Simulation summary

compound, symmetry, method, volume [Å³/atom]
Ti₂SiF₂, "P3̄m1, trigonal", rev-vdW-DF2, 12.9